Calculated properties

According to r2SCAN+rVV10 and HSE06, Ba2US6 in P42/nmc has a static dielectric constant ε_0 of 16. According to r2SCAN+SOC, negative charge carriers (e⁻) in Ba₃YIrO₆ in No. 167 has a 600 K Seebeck coefficient when doped to 1e+18 carriers per cubic centimeter of -717 μV K⁻¹, a 600 K Seebeck coefficient when doped to 1e+19 carriers per cubic centimeter of -519 μV K⁻¹, a 600 K Seebeck coefficient when doped to 1e+20 carriers per cubic centimeter of -323 μV K⁻¹ and a 600 K Seebeck coefficient when doped to 1e+21 carriers per cubic centimeter of -144 μV K⁻¹. At the r²SCAN level, BaMg₂(BO₃)₂ in No. 2 shows a static dielectric constant ε_0 of 9. According to PBEsol on HSE06 bands+SOC, p-type carriers in hexagonal gallium(II) telluride has a m*_cond ∥ a at T = 300 K of 0.64 m_e and a c-axis conductivity mass at 300 K of 0.13 m_e.